Simulation summary

r2SCAN meta-GGA gives the (100) surface of CoNiGe (Pnma, orthorhombic) a work function φ of 4.4 eV.
DFT (HSE06) gives ilmenite-type NiMnO<sub>3</sub> (R-3, rhombohedral) (start: HSE06) a HSE06 generalized Kohn–Sham gap underlying the G₀W₀ calculation of 3.26 eV.
HSEsol predicts that HgCd<sub>2</sub>Te<sub>3</sub> (Imm2, orthorhombic) has a V/N of 34 Å^3/atom.
r²SCAN+rVV10 gives RuNbInS5 (I-4, tetragonal) a V/N of 20 Å^3/atom.
r2SCAN meta-GGA gives Zr<sub>3</sub>NbC<sub>4</sub> (R-3m, rhombohedral) a shear modulus of 187 GPa and a Young's modulus E of 449 GPa.
rev-vdW-DF2 predicts that BiSbCl<sub>8</sub> (Pnma, orthorhombic) has a mass density of 3.45 g/cm3 and an E<sub>hull</sub> (compound itself excluded from the hull) of 23 meV/atom.
r²SCAN+rVV10 gives Ba<sub>2</sub>Sr<sub>2</sub>BiSbTe (P2<sub>1</sub>2<sub>1</sub>2<sub>1</sub>, orthorhombic) a mass density of 5.57 g/cm3, an E<sub>hull</sub> (compound itself excluded from the hull) of 10 meV/atom and a cohesion energy of 3.80 eV atom⁻¹.
r2SCAN meta-GGA gives Ca<sub>3</sub>La<sub>2</sub>N<sub>4</sub> (Pnnm, orthorhombic) a magnetization M of 0.0 Bohr magnetons per atom.
r2SCAN meta-GGA gives MnCoIr<sub>2</sub> (P4/mmm, tetragonal) a ΔE<sub>f</sub> of -0.2 eV atom⁻¹.
HSE06 hybrid DFT predicts that Cs<sub>4</sub>PtAu<sub>2</sub> (I-42d, tetragonal) has a calculated electronic band gap of 2.0 eV.
r2SCAN meta-GGA gives CsV<sub>2</sub>CTe<sub>2</sub> (P4/mmm, tetragonal) a ΔE<sub>f</sub> of -0.6 eV atom⁻¹.
r²SCAN+DMFT at 600 K with a fixed double counting, paramagnetic gives Ca<sub>2</sub>Fe<sub>3</sub>RhAs<sub>4</sub> (P4<sub>2</sub>/mcm, tetragonal) (double counting: fixed, bands: r2scan, kelvin: 600) a PM-state E<sub>gap</sub> (DMFT) of 0.0 eV, a maximum single-axis long-lived local moment of the paramagnetic phase from DMFT of 0.71 μ_B and a highest DMFT-calculated instantaneous local moment along the quantization axis of 1.98 μ_B.
HSE06 hybrid DFT gives CuGa2PN4 (I-42m) a calculated minimum direct band gap of 3.17 eV and a calculated fundamental gap including spin–orbit effects of 2.43 eV.
r2SCAN meta-GGA gives La5RuPb3 (P63/mcm) a V/N of 32 Å^3/atom.
r²SCAN+rVV10 gives ordered Ge<sub>0.4</sub>Si<sub>0.6</sub>Se (C222, orthorhombic) a calculated electronic band gap of 0.0 eV.
r²SCAN+U+rVV10 gives LaFeSnO5 (P21) a V/N of 13 Å^3/atom.
r²SCAN+rVV10 gives the (031) surface of ScSn2SbS6 (P21) a surface energy of 0.3 J m-2.
r2SCAN meta-GGA predicts that CeCrCoB<sub>6</sub> (Imm2, orthorhombic) has a V/N of 9 Å^3/atom.
r²SCAN+rVV10 predicts that CoRu<sub>2</sub>S<sub>6</sub> (P6<sub>3</sub>/mcm, hexagonal) has a magnetization M of 0.0 Bohr magnetons per atom.
r2SCAN meta-GGA predicts that AmCo<sub>2</sub> (I4<sub>1</sub>/amd, tetragonal) has a bulk modulus B<sub>0</sub> of 91 GPa.
r2SCAN meta-GGA predicts that Ca<sub>2</sub>Au<sub>2</sub>O<sub>3</sub> (Pmm2, orthorhombic) has a ΔE<sub>f</sub> of -1.9 eV atom⁻¹.
PET-MAD, harmonic, on a structure that the potential relaxed and DFT didn't predicts that BaCu4N2 (R-3m) has a MLIP-predicted lowest ω<sub>opt</sub>(Γ) (< 0 if imaginary) of 44 cm-1, a highest Γ-point phonon frequency without LO-TO splitting (machine-learning potential) of 618 cm-1, a minimum phonon frequency over cell-doubling q-points with a machine-learned interatomic potential (negative values denote imaginary frequencies) of -42 cm-1, a frequency of the most unstable phonon mode with a machine-learned interatomic potential (negative, or 0 if all modes are stable) of -42 cm-1 and a MLIP maximum phonon frequency of 618 cm-1.
r2SCAN meta-GGA gives AlTiN (P3m1, trigonal) a mass density of 4.01 g/cm3, an E<sub>hull</sub> (compound itself excluded from the hull) of 105 meV/atom, a cohesion energy of 5.66 eV atom⁻¹ and a DOS at the Fermi level of 0.29 per eV per atom.
a learned potential, on a structure that the potential relaxed and DFT didn't predicts that CsFeAuCrV2O9 (P21/m) has an equilibrium volume V<sub>0</sub> from ML force field relaxation only (no DFT relaxation) of 14.85 Å^3/atom, a MLIP formation energy (MLIP-relaxed structure, no DFT relaxation) of -2.006 eV atom⁻¹ and an energy relative to competing phases from a machine-learning potential, on a geometry optimized with the potential but not with DFT of 79 meV/atom.